Computed values

Sn₂B₂O₅ (P1, #1) was studied in r²SCAN, where its number of electrons in occupied 2p states per O atom equals 4.9 and its occupied O 2p band centre relative to the VBM equals -4.48 eV.